Simulation summary

crystal  case  theory  remark  result
V_As near the Al2O3/As-terminated GaAs(001) interface  6.5 Å into the GaAs from interface 1, the upper As-terminated (001) face of GaAs against Al2O3, at a site bonded to 4 Ga  DFT-HSE06  one site in one model; the defect moves or rebonds away from this site; not converged with the cell's size; this method missed its lab check  Fermi level position above the GaAs VBM where the stable charge state changes between -1 and -3 0.82 eV; (-1/-3) charge transition level below the CBM of GaAs 0.43 eV; -1/-3 trap level above the valence band edge of amorphous Al2O3 4.76 eV; separation between the amorphous Al2O3 conduction-band edge and the -1/-3 trap level, EC − Et 0.68 eV
•As≡Ga3 dangling bond with an added F, near the interface of HfO2 on GaAs(110)  1.1 Å into the GaAs from interface 2, the lower (110) face of GaAs against HfO2  DFT-r2SCAN  one site in one model; one charge is only metastable; a lower structure may be missing; the passivant also bonds to other atoms; the passivant doesn't stay bonded at the defect; the defect moves or rebonds away from this site; a nearby site is lower; a lower state of another sort isn't counted; its depth differs with its charge; the same calculation in HSE06 missed its lab check  Fermi level position above the GaAs VBM where the stable charge state changes between 0 and -1 -1.87 eV